DFT results

DFT-r2SCAN predicts that Mg replacing In complexed with Mg replacing In in bixbyite In₂O₃ (0 charge state, on the indium site with 6 oxygen neighbors between 2.13 and 2.23 Å) has a Bader charge of O (one atom 5.7 Å from the defect's centre) of -1.27 e. RPBE//r2SCAN+rVV10 gives the reaction Ba* + 2 F* + 2 HCOOH(g) → Ba vacancy + Ba(HCOO)2(g) + 2 HF(g) at a top Ba atom (originally bonded to 7 F) on BaF₂(111) (A = 1.48 nm² per surface cell) (remark: r2SCAN+rVV10 missed its lab check on which materials etch) an overall reaction energy per atom removed of 4.17 eV. DFT-PBEsol predicts that single-layer NbOI₂ with the NbOI₂ structure (relaxed from an initially polar configuration at a biaxial strain of -1%) (remark: not checked against measurements; it has no polar well) has a valence band maximum relative to the vacuum above of -5.229 eV and a conduction band minimum relative to the vacuum above of -4.556 eV. r2SCAN+rVV10 gives a loss peak (mostly the Si-H stretch of SiH bonded to two Ge and Si) in the infrared difference spectrum (after less before, reacting groups only, field normal to the surface, 20 cm-1 line width) of the step Cl* + H* → HCl(g) (at neighbouring atoms of two dimers in one row (Si-Cl and Si-H)) on otherwise clean Si0.25Ge0.75(001)-2×1 (2.5 nm² cell) (remark: the product may have lower forms) a harmonic wavenumber of 2171 cm-1. transition-state theory on RPBE//r2SCAN+rVV10 gives the reaction AsH2* → AsH* + H* (decomposition of an adsorbed fragment; the group's H moves to a surface Ge atom that is bonded to its site, and its As atom bonds to a surface Ge atom that is bonded to its site) at neighbouring atoms of two dimers in one row (Ge-AsH2 and Ge-H) on clean Ge(001)-(2×1) apart from the reaction site (lateral cell area of 2.56 nm²) (remark: r2SCAN+rVV10 missed its lab check on barriers) a log10 of the rate constant of crossing the barrier in s⁻¹ (300 °C) of 7.7, a log10 of the rate constant of crossing the barrier in s⁻¹ (400 °C) of 8.4 and a log10 of the rate constant of crossing the barrier in s⁻¹ (500 °C) of 8.9. r2SCAN on HSE06 geometries gives Mg on B's site next to O on N's site in h-BN (P63/mmc) (at the measured lattice, charge -1, spin 1/2, about Cs symmetry, nucleus: N with 3 B at 1.44 to 1.51 Å and 1 Mg at 2.29 Å, 1.51 Å from the atom with the most spin) a net spin on the atom (in its Voronoi cell) of 0.043 electrons. HISS predicts that an O vacancy holding one H in amorphous In-Sb oxide (In:Sb = 5:1) (remark: a learned potential made the glass; not checked against measurements; some of its traps are shallow in r2SCAN, and may ionise in a larger cell) has a standard deviation over sites of the transition level (+1/-1) of 0.14 eV and a standard deviation over sites of the transition level (+1/-1, after any downhill hop at each charge) of 0.14 eV. r2SCAN+rVV10//rev-vdW-DF2 predicts that the reaction Mo(NH2)Cl5* + H* → Mo(NH2)Cl4* + HCl* on Mo/N-terminated β-Mo2N(001) (remark: this method puts whole depositions too far uphill; may include the slab's own magnetism) has a reaction energy (each species adsorbed separately) of -0.99 eV. DFT-r2SCAN predicts that an O atom (bonded to 3 Ga; 3.89 Å from the defect) at an O vacancy holding one H (charge +1; as H on metal; the missing O was bonded to 3 Ga; nearest metals Ga at 2.0 Å, Ga at 2.0 Å, Ga at 2.2 Å, Ga at 3.1 Å and Ga at 3.3 Å) in amorphous Ga2O3 (remark: such values missed their lab check; a learned potential made the glass) has a quadrupole coupling C_Q of ¹⁷O of 6.48 MHz and a field-gradient asymmetry η of 0.22. RPBE on rescaled r2SCAN geometries predicts that a single F atom inserted into amorphous Ti₄₇N₃₃O₂₀ (in one cell, at the highest saddle of the easiest endless path, with nearby atoms Ti 2.01, Ti 2.16, O 2.28, Ti 2.42, Ti 2.47 Å away, without zero-point energy) (remark: not checked against measurements; the glass itself settled at a saddle, which makes this unsure; a cell of the glass isn't fully settled; the settled glass's own saddles weren't calculated, which makes the barrier unsure; for H in metallic glasses such barriers are mostly above the measured ones; a learned potential made the glass) has an activation energy of permeation (per atom, from F2 gas) of -2.20 eV. DFT-HSE06 predicts that Zr replacing Al complexed with a H interstitial defect in alpha-Al₂O₃ (charge +1, spin 1/2, about C1 symmetry, nucleus: H with 1 O at 1.59 Å and 1 Zr at 1.93 Å, part of the defect and with the most spin) (remark: this charge is never the stable one) has an isotropic ¹H hyperfine coupling a of 1039 MHz, an axial ¹H hyperfine coupling b (A∥ = a + 2b) of 12.7 MHz, a net spin on the atom (in its Voronoi cell) of 0.537 electrons, a net s spin on the atom (in its PAW sphere) of 0.269 electrons and a net p spin on the atom (in its PAW sphere) of 0.006 electrons. transition-state theory with Eckart tunneling on PW6B95-D3(BJ)//ωB97X-D3(BJ) gives gas-phase ligand exchange between SiF₄ and SiCl(CH₃)₃ to form SiClF₃ and SiF(CH₃)₃ (remark: not checked against measurements) a log10 of the rate constant in cm³ molecule⁻¹ s⁻¹ (100 °C, high-pressure limit) of -35.3, a log10 of the rate constant in cm³ molecule⁻¹ s⁻¹ (200 °C, high-pressure limit) of -30.9, a log10 of the rate constant in cm³ molecule⁻¹ s⁻¹ (300 °C, high-pressure limit) of -28.0 and a log10 of the rate constant in cm³ molecule⁻¹ s⁻¹ (400 °C, high-pressure limit) of -25.9. HSE06 on r2SCAN geometries predicts that a Zn atom (bonded to 4 O and 1 H; to 5 O without the defect; 1.93 Å from the defect) at an O vacancy with one H 3.9 Å away (charge -1; as H on metal; the missing O was bonded to 2 Ga and 2 Zn; the metals nearest to the vacant site are Ga at 1.4 Å, Ga at 1.7 Å, Ga at 2.1 Å, Ga at 3.0 Å and Ga at 3.6 Å) in Ga-Zn-O in the amorphous phase (Ga:Zn at. ratio 5:1) (remark: such values missed their lab check; a learned potential made the glass; metals trap two of the electrons) has a quadrupole coupling C_Q of ⁶⁷Zn of -12.4 MHz. DFT-HSE06 gives a C interstitial defect in monoclinic ZrO₂ (No. 14) (net magnetization 0 μB (q = 0), 1 μB (q = -1), metastable geometry for q = 0) (remark: one charge is never the lowest (negative U)) a transition level above valence band (0/-1) of 3.70 eV and a transition level below conduction band (0/-1) of 1.59 eV. LAK on r2SCAN geometries predicts that an O atom (bonded to 4 Zn at 1.88 to 2.02 Å) in Ga-Zn-O in the amorphous phase (Ga:Zn at. ratio 1:1) (undefected host, quenched structure no. 5) (remark: such values missed their lab check; a learned potential made the glass) has a quadrupole coupling C_Q of ¹⁷O of 3.26 MHz. r2SCAN+rVV10 on r2SCAN geometries gives an interstitial Ni atom in a-SiC:H with 42% H (mean over the most stable site of each cell) (remark: not checked against measurements; the glass is a bond-switching model) a transition level above valence band (+2/0) of 0.04 eV and a transition level above valence band (0/-1) of 2.11 eV. RPBE predicts that a Si dangling bond (backed by one Ge, one O and one Si) near the interface of HfO2/SiO2 on Si0.5Ge0.5(001) strained to Si (0.4 Å into the Si0.5Ge0.5 from interface 4, the lower (001) face of Si0.5Ge0.5 against SiO2, total charge 0, reaction: Si-H + H2O → Si-OH + H2) (remark: one path at one site in one model; the products have a lower arrangement; not checked against measurements) has an energy of the final state relative to the neutral passivated site alone and H2O in the gas of 0.25 eV. r2SCAN+rVV10 gives an m-Hf₀.₅Zr₀.₅O₂ (1̄11) slab in vacuum (P21/c, 6 cation layers) (Hf and Zr on alternating cation planes, unpassivated surfaces, 1 Ca_Hf and 1 V_O per 44 Å² supercell, dopants in the next-to-outermost cation layer) (remark: this method missed its lab check; includes a move of the O vacancy to the surface) a segregation energy from the film's middle (negative if favorable) of -1.001 eV per Ca. PBEsol on HSE06 geometries gives F replacing N complexed with Fe replacing Ga in wurtzite GaN (charge +2, spin 5/2, about Cs symmetry, nucleus: Ga with 4 N at 1.94 to 1.95 Å, 3.23 Å from the atom with the most spin) (remark: the isotropic part lacks core polarization) an isotropic ⁶⁹Ga hyperfine coupling a of 10.6 MHz and an axial ⁶⁹Ga hyperfine coupling b (A∥ = a + 2b) of 1.98 MHz. optB86b-vdW gives a bilayer of α-In2Se3-type In2S3 (fourfold side down) on α-In2Se3-type In2S3 (fourfold side up) sliding from AcBbA BcCaB to AcBbA CaAbC stacking (sites lettered from the bottom, anions in capitals) (remark: not checked against measurements; a layer's own planes slip at some shifts, so it may keep its form only by symmetry) a peak interlayer shear stress of 340 MPa. LAK on r2SCAN geometries predicts that an O atom (bonded to 2 Ga and 1 Zn; 2.90 Å from the defect) at an O vacancy with one H 3.6 Å away (charge -1; as H on metal; the missing O was bonded to 2 In and 1 Zn; the metals nearest to the vacant site are Zn at 1.4 Å, Ga at 1.5 Å, In at 2.4 Å, Zn at 2.9 Å and Zn at 3.5 Å) in melt-quenched amorphous InGaZnO₄ (quench rate 3 K/ps) (remark: such values missed their lab check; a learned potential made the glass; metals trap two of the electrons, and in HSE06 such forms are almost never as stable as charge +1) has a quadrupole coupling C_Q of ¹⁷O of 3.64 MHz. ωB97M-V/SMD//B3LYP-D4 predicts that the second transition state in the aqueous cleavage of the Ti-N bond of Ti(OH)3-NH2 (a cluster model of the oxidised surface of a nitride of Ti) by HCl (3 further explicit waters, etchant at 1 mol/L, its parts already together, a path on which the metal first binds the new group; at this point: Ti-N breaks) has a Ti-N Wiberg bond order (bond to the leaving group) of 0.06, an intrinsic atomic orbital charge on the central Ti of 1.31 e and an intrinsic atomic orbital charge on the leaving N of -0.85 e. HSE06 at r2SCAN's lattice gives N on P's site next to a vacancy of P in zinc-blende InP (F-43m) (charge -1, C1 symmetry, local vibrational mode: the 2nd highest of 3) a harmonic wavenumber (64-site cell, one k-point) of 463 cm-1. rev-vdW-DF2 predicts that SiCH₃ adsorbed on Al/Cu-terminated η2-CuAl(001) (axes b < c < a) has a shortest bond from adsorbate Si to surface Al of 2.53 Å, a shortest bond from adsorbate Si to surface Cu of 2.59 Å, a C-H bond length within the adsorbate of 1.10 Å and a C-Si bond length within the adsorbate of 1.91 Å.